- alpha-alumina, H interstitial adjacent to a vacancy on the Al sublattice (H_i–V_Al), charge 0, spin 1, about C1 symmetry, nucleus: O with 3 Al at 1.87 to 1.96 Å, 2.98 Å from the atom with the most spin: r2SCAN on HSE06 geometries (remark: the ground state is unsure; in a test radical the isotropic part was over 25% off the all-electron value) isotropic ¹⁷O hyperfine coupling a -43.1 MHz, axial ¹⁷O hyperfine coupling b (A∥ = a + 2b) -53.0 MHz
- the gas-phase reaction AlCl2(NiPr2) → AlHCl2 + iPrN=CMe2: transition-state theory on PBE0-D3(BJ) (remark: not checked against measurements; the saddle lies below the separated products) log10 of the high-pressure rate constant in s⁻¹ (200 °C) -0.1, log10 of the high-pressure rate constant in s⁻¹ (300 °C) 2.3, log10 of the high-pressure rate constant in s⁻¹ (400 °C) 4.0
- otherwise clean Si(001)-2×1 with an in-plane strain of −1.5%, reaction SiH2* → SiH* + H* (decomposition of an adsorbed fragment; the group's H moves to a surface Si atom that is two bonds from its site) bridging the two atoms of one dimer (Si and Si), surface supercell of 2.29 nm²: rev-vdW-DF2//r2SCAN+rVV10 (remark: not checked against measurements; the path was followed in a higher electronic state) reaction energy 0.19 eV
- oxidative addition reaction Ru(CH2CHCHCH2)(CO)2 + NH3 → RuH(CH2CHCHCH2)(NH2)(CO)2 in the gas phase: ωB97M-V//ωB97X-D3(BJ) Eckart tunneling factor at the highest transition state (100 °C) 1.9, Eckart tunneling factor at the highest transition state (200 °C) 1.5, Eckart tunneling factor at the highest transition state (300 °C) 1.3, Eckart tunneling factor at the highest transition state (400 °C) 1.2
- MoO(CH2CHCH2)* fragmentation step giving MoO* + CH2CHCH2* on an Mo(110) slab: rev-vdW-DF2 (remark: this method puts whole depositions too far uphill) reaction energy (each species adsorbed separately) 0.42 eV
- hydroxylated α-cristobalite SiO2(101) with 4.9 single silanols per nm², reaction O-InMe2* + H2O + H2O → O-InMe(OH)* + CH4 + H2O (co-reactant's ligand exchange; following O-H* + InMe3 → O-InMe2* + CH4; the grafted In is bonded to one O and one OH of the surface), surface supercell of 1.63 nm²: ωB97M-V//r2SCAN+rVV10 (remark: not checked against measurements) co-adsorption energy of both molecules before reaction (negative if bound) -1.26 eV, reaction energy (from the separated reactants to the separated products) -0.69 eV, reaction energy (from the separated reactants to the separated products, at the best site found) -0.87 eV, reaction energy (from the separated reactants to the adsorbed products, before desorption) -1.86 eV, desorption energy of both gaseous products 1.17 eV
- clean (110) facet of W, reaction MoOF4 → MoF4* + O* at a full inhibitor layer of acetic acid (bound by AcOH → C2H3O2* + ½ H2; 7.4 per nm²), 10 Pa gas pressure, 1.48 nm² cell: transition-state theory on optB88-vdW//r2SCAN+rVV10 (remark: not checked against measurements; each molecule is taken to wait as the bound ion; from a constrained structure, not a true saddle; the inhibitors move aside, over an unknown barrier; with estimated vibrations) log10 of the reverse rate constant in s⁻¹ (400 °C) -3.7
- the aqueous oxidation of the Si-Si bond of SiH2(OH)-SiH2PH2 (a cluster model of phosphorus-doped silicon) by peracetic acid, 3 further explicit waters, etchant at 1 mol/L, multistep oxidation: ωB97M-V/C-PCM//B3LYP-D4 (remark: this method missed its lab check) Gibbs energy of the reactant complex relative to the separated reactants (25 °C) 20.3 kJ/mol, Gibbs energy of the intermediate relative to the separated reactants (adduct, 25 °C) 82.0 kJ/mol, Gibbs energy of the second transition state relative to the separated reactants (Si-O forms, Si-Si breaks and O-O breaks, 25 °C) 92.0 kJ/mol, Gibbs energy of the product complex relative to the separated reactants (25 °C) -523.6 kJ/mol
- reaction Ir(CH3NC(CH3)NCH2)* → Ir* + CH3NC(CH3)NCH2* on Al/Ir-terminated IrAl(110): rev-vdW-DF2 (remark: this method missed its lab check; the barrier may be too low, as DFT didn't follow the whole path) activation barrier from the adsorbed reactant 0.95 eV
- elementary step AlH(CH3)2* + * → AlH(CH3)* + CH3* on Al-terminated Al3Ta(110): rev-vdW-DF2 (remark: this method puts whole depositions too far uphill) reaction energy (each species adsorbed separately) 0.29 eV
- MFM capacitor of tetragonal (P4mm) KNbO3 (001) with its TiN(001) top and bottom electrodes shorted, 17 cation planes thick, ending in NbO2, rock-salt TiN strained to fit the film, abrupt single-domain model, planes counted from the interface that the polarization points away from: r2SCAN+rVV10 (remark: not checked against measurements; the electrode is strained by up to 6.0%) mean cation Bader charge in cation plane 1 2.64 e, mean cation Bader charge in cation plane 2 0.84 e, mean cation Bader charge in cation plane 3 2.81 e, mean cation Bader charge in cation plane 4 0.83 e, mean cation Bader charge in cation plane 5 2.83 e, mean cation Bader charge in cation plane 6 0.83 e
- amorphous InGaZnO4, Ga atom (neighbours O at 1.81, 1.83, 1.84 and 1.89 Å; nearest metal Zn at 3.09 Å; 2.44 Å from the defect) at interstitial H (charge +1; as a hydroxyl; nearest metals Zn at 2.2 Å, Ga at 2.4 Å, In at 2.7 Å, Ga at 2.8 Å and In at 2.9 Å): LAK ΔSCF on r2SCAN geometries (remark: not checked against measurements; a learned potential made the glass; without the cell's charged background, about 0.2 eV higher per unit of positive charge) core-level Ga 2p binding-energy shift (relative to its element's mean in the defect-free film) 0.21 eV